DFT results

- Na2ZnCl4 [Cmmm]: DFT-r2SCAN softest optical mode frequency at q = 0 (negative if unstable) 73.81 cm⁻¹, orientationally averaged electronic relative permittivity ε_r,∞ 2.598, n_avg (long-wavelength limit, mean over directions) 1.612
- Y2Rh [R-3m], on the lattice of La2Rh: SevenNet-0 (machine-learned potential) softest optical mode frequency at q = 0 (negative if unstable) 105.3 cm⁻¹
- CaHgI2 [R-3m], +1.5% biaxial strain in the (11-20) plane: DFT-r2SCAN softest optical mode frequency at q = 0 (negative if unstable) 14.53 cm⁻¹, orientationally averaged electronic relative permittivity ε_r,∞ 3.498, n_avg (long-wavelength limit, mean over directions) 1.870
- Mg2PH [R-3m]: DFT-HSE06 softest optical mode frequency at q = 0 (negative if unstable) -349.5 cm⁻¹
- SnSi3Ge4 [R3m]: DFT-PBEsol softest optical mode frequency at q = 0 (negative if unstable) 44.53 cm⁻¹
- Zn3CdBi2P2N8 [P1]: DFT-r2SCAN softest optical mode frequency at q = 0 (negative if unstable) 76.72 cm⁻¹
- Nb2Ru4Mo3 [P-3m1]: PET-OMAD-S (machine-learned potential) softest optical mode frequency at q = 0 (negative if unstable) 64.76 cm⁻¹
- Y3Au2Ga [P4/mmm]: DFT-HSE06 softest optical mode frequency at q = 0 (negative if unstable) 48.04 cm⁻¹
- reidite (ZrSiO4) [I41/a], +2.4% biaxial strain in the (001) plane: rigid-ion Morse (force field) softest optical mode frequency at q = 0 (negative if unstable) 228.2 cm⁻¹
- Mg2HgSn [Fm-3m]: BLYP softest optical mode frequency at q = 0 (negative if unstable) 44.16 cm⁻¹
- MoNiAl2 [P4/mmm]: HISS (remark: doubtful: differences from other cells or methods may come from unequal k-meshes, smearings or other settings) softest optical mode frequency at q = 0 (negative if unstable) 145.8 cm⁻¹
- InPO4 [I41/amd]: DFT-r2SCAN softest optical mode frequency at q = 0 (negative if unstable) 108.2 cm⁻¹, orientation-averaged phonon thermal conductivity at room temperature 7.822 W m-1 K-1, κ_ph(300 K) perpendicular to the c axis 7.020 W m-1 K-1, phonon thermal conductivity along the c-axis at room temperature 9.425 W m-1 K-1, isotopically pure lattice thermal conductivity κ_pure at room temperature, averaged over x, y and z 7.834 W m-1 K-1
- Y2CBr2 [R-3m]: DFT (LDA) softest optical mode frequency at q = 0 (negative if unstable) 82.39 cm⁻¹
- Cs2SrCdCl6 [Fm-3m]: r²SCAN+D3(BJ) softest optical mode frequency at q = 0 (negative if unstable) -28.36 cm⁻¹, orientationally averaged electronic relative permittivity ε_r,∞ 2.751, n_avg (long-wavelength limit, mean over directions) 1.659, birefringence (n_e − n_o) 0.000
- Co [Pm-3n]: DFT-r2SCAN softest optical mode frequency at q = 0 (negative if unstable) 105.2 cm⁻¹
- L12 Fe3Pt, +2.4% biaxial strain in the (110) plane: MACE-MPA-0 (machine-learned potential) softest optical mode frequency at q = 0 (negative if unstable) 118.8 cm⁻¹
- TiPdPtAu [I-4m2]: DFT-r2SCAN softest optical mode frequency at q = 0 (negative if unstable) 123.8 cm⁻¹, ρ_ph(300 K) in the ab plane 13.37 μΩ·cm, phonon-limited resistivity along the c axis at room temperature 7.360 μΩ·cm, e-ph coupling constant 0.157, electron mean free path at room temperature 14.88 nm
- CdCN2 [R-3m], +3% biaxial strain in the (11-20) plane: DFT-PBEsol softest optical mode frequency at q = 0 (negative if unstable) 134.5 cm⁻¹
- SnGe3Si6 [Imm2], -1.5% biaxial strain in the (100) plane: GFN1-xTB (tight binding) softest optical mode frequency at q = 0 (negative if unstable) 35.07 cm⁻¹
- Gd3GaO [Pm-3m], -3.6% uniaxial strain along [001], other dimensions held: DFT-r2SCAN (remark: not the ground state) softest optical mode frequency at q = 0 (negative if unstable) 92.47 cm⁻¹
- TiMnRhGe [F-43m], +0.8% biaxial strain in the (001) plane: MACE-MPA-0 (machine-learned potential) softest optical mode frequency at q = 0 (negative if unstable) 183.9 cm⁻¹
- Cd3Zn3SeTe5 [P3m1], at 2 GPa: DFT-HSE06 softest optical mode frequency at q = 0 (negative if unstable) 19.73 cm⁻¹
- rhombohedral Sb [R-3m], -0.5% biaxial strain in the (11-20) plane: DFT-PBEsol softest optical mode frequency at q = 0 (negative if unstable) 87.08 cm⁻¹
- TlAlS2 [I4/mcm]: PET-OMat-S (machine-learned potential) softest optical mode frequency at q = 0 (negative if unstable) -50.40 cm⁻¹